{"formula": "C", "sg": "Fd-3m", "case": "in shear on (110) along [1-10], other stresses relaxed", "xc": "r²SCAN", "true shear stress τ at γ = 21% [GPa]": 97.9, "true shear stress τ at γ = 24.5% [GPa]": 110.9, "true shear stress τ at γ = 28% [GPa]": 121.3, "true shear stress τ at γ = 31.5% [GPa]": 129.4, "true shear stress τ at γ = 35% [GPa]": 135.5, "true shear stress τ at γ = 38.5% [GPa]": 138.9}
{"formula": "gaseous GaMe2(NSi2H6)⁺", "case": "doublet, cation of: (disilylamido)dimethylgallium", "xc": "ωB97X-D3(BJ)", "charge on the Ga atom from Hirshfeld population analysis (HPA) [e]": 0.62, "Hirshfeld charge per methyl ligand [e]": -0.03, "Hirshfeld charge on the disilylamido ligand [e]": 0.43, "Hirshfeld atomic spin population of gallium": 0.02, "Hirshfeld spin population on each methyl ligand": 0.02, "Hirshfeld spin population on the disilylamido ligand": 0.93}
{"formula": "ScAuAl", "sg": "P-62c", "case": "r²SCAN geometry", "xc": "HSE06 + Boltzmann transport with a constant mean free path", "remark": "the same calculation in r2SCAN missed its lab check; so anisotropic that a polycrystal's value can lie far from the mean", "apparent carrier concentration from the magnitude of the mean Hall coefficient at 295 K [×10²² cm⁻³]": 0.489, "Hall mobility at 295 K normalized to a 1 nm mean free path [cm²/Vs]": 4.45}
{"formula": "β-Si3N4", "sg": "P6_3/m", "case": "Si-on-N antisite, at the N site with 3 Si neighbors (average distance 1.73 Å), spin moment 1 μB in the +2 charge state and 0 μB in the +1 charge state", "xc": "HSE", "remark": "such values missed their lab check", "E(q = +2, Req of q = +1) − E(q = +2, Req of q = +2) [eV]": 0.72, "electron–phonon coupling strength (Huang–Rhys factor) in charge state +2, from the geometry of charge state +1": 11, "energy of the effective phonon mode at charge +2, 1D configuration coordinate for the +2/+1 transition [meV]": 56, "E(q = +1, Req of q = +2) − E(q = +1, Req of q = +1) [eV]": 0.87, "electron–phonon coupling strength (Huang–Rhys factor) in charge state +1, from the geometry of charge state +2": 12, "energy of the effective phonon mode at charge +1, 1D configuration coordinate for the +2/+1 transition [meV]": 67}
{"formula": "LuOs2Si2", "sg": "I4/mmm", "case": "r²SCAN geometry", "xc": "r2SCAN with spin–orbit coupling", "ballistic conductance per unit area across the (001) plane [×10¹⁵ S/m²]": 0.655, "ballistic conductance per unit area across the (100) plane [×10¹⁵ S/m²]": 0.568, "ballistic conductance per unit area across the (110) plane [×10¹⁵ S/m²]": 0.539, "ballistic conductance per unit area across the (101) plane [×10¹⁵ S/m²]": 0.585, "ballistic conductance per unit area across the (111) plane [×10¹⁵ S/m²]": 0.541}
{"formula": "amorphous HfO2 surface with an OH density of 6.7 nm⁻²", "case": "reaction O-H* + HfCpCl3 → O-HfCl3* + CpH (HfCpCl3 = trichloro(cyclopentadienyl)hafnium) at a full inhibitor layer of bis(dimethylamino)dimethylsilane (bound by SiMe2(NMe2)2 + H* → SiC4H12N* + C2H7N; 1.7 per nm²), surface cell area 1.19 nm²", "xc": "r2SCAN+rVV10", "remark": "not checked against measurements; one patch of a glass that a learned potential made", "apparent activation energy relative to the separated reactants [eV]": 0.68, "barrier height measured from the adsorbed state [eV]": 1.23, "change in transition-state energy on inhibition, inhibited minus uninhibited, most favourable site on each surface [eV]": 1.92, "ΔE, separated reactants → adsorbed products [eV]": -0.82, "E(separated products) − E(separated reactants) [eV]": -0.15}
{"formula": "bare W(110)", "case": "HfCl4 adsorbed on a full inhibitor layer of 1,3-dimethylimidazol-2-ylidene (bound by IMe → C5H7N2* + ½ H2; 3.4 per nm²), 1.48 nm² cell", "xc": "transition-state theory on r2SCAN+rVV10", "remark": "not checked against measurements; with estimated vibrations", "Arrhenius activation energy for molecular desorption (250 °C) [eV]": 0.72, "log₁₀ of the Arrhenius prefactor for desorption of the intact molecule, in s⁻¹, at 250 °C": 17.8, "log10 k_des (k_des in s⁻¹) for desorption of the intact molecule at 150 °C": 9.1, "log10 k_des (k_des in s⁻¹) for desorption of the intact molecule at 250 °C": 10.8, "log10 k_des (k_des in s⁻¹) for desorption of the intact molecule at 350 °C": 11.9}
{"formula": "wurtzite Al0.75Sc0.25N with 2.08% Ca on the cation sublattice and 2.08% O on the anion sublattice", "case": "σ = 0, monodomain, single SQS configuration, Al35Sc12CaN47O", "xc": "r²SCAN", "remark": "not checked against measurements", "elastic modulus C11 [GPa]": 319, "elastic modulus C12 [GPa]": 144, "elastic modulus C13 [GPa]": 126, "elastic modulus C33 [GPa]": 242, "elastic modulus C44 [GPa]": 102}
{"formula": "the reaction AlH2F* → AlHF* + H* on Mo(110)", "xc": "r2SCAN+rVV10//rev-vdW-DF2", "remark": "the same calculation in rev-vdW-DF2 missed its lab check", "ETS − EIS, with the adsorbed reactant as initial state [eV]": 0.01, "transition-state energy referenced to the vapour-phase reactant [eV]": -3.37}
{"formula": "Zr(OEt)4 adsorbed on bare Cu(111)", "case": "adsorbed as the whole molecule, 0.67 per square nanometre", "xc": "rev-vdW-DF2", "remark": "the same calculation in r2SCAN+rVV10 missed its lab check; counts from the monomer, though the vapour can be largely dimers", "adsorption energy E_ads (negative = exothermic) [eV]": -1.31}
{"formula": "4H-SiC(0001), with one H on each top Si atom", "case": "etch step (*C)3SiH + HCl(g) → (*C)3SiCl + H2(g) (HCl replacing H), 0.98 nm² cell", "xc": "HSE06-D3(BJ)//r2SCAN+rVV10", "remark": "on the hexagonally stacked one of this polytype's two terraces", "slab LUMO energy vs. vacuum after reaction, with any gas-phase product removed [eV]": -3.25}
{"formula": "amorphous SiO2 with 4.1 OH per nm²", "case": "reaction O-H* + HfCp(NMe2)3 → O-Hf(C5H5)(NMe2)2* + HNMe2 (HfCp(NMe2)3 = (cyclopentadienyl)tris(dimethylamido)hafnium) at a full inhibitor layer of 1,2,4-triazole (bound by triazole + OH* → C2H2N3* + H2O; 3.4 per nm²), less one molecule per cell,, 1.45 nm² cell", "xc": "ωB97M-V//r2SCAN+rVV10", "remark": "not checked against measurements; from a constrained structure, not a true saddle; one patch of a glass that a learned potential made; the slab has a lower form", "apparent activation energy relative to the separated reactants [eV]": -0.83, "barrier height measured from the adsorbed state [eV]": 0.21, "change in transition-state energy on inhibition, inhibited minus uninhibited, most favourable site on each surface [eV]": 0.88}